Calculated properties

rev-vdW-DF2 gives ordered Sn₀.₇₅Ge₀.₂₅O (P1) a volume of 18.6 Å3/atom.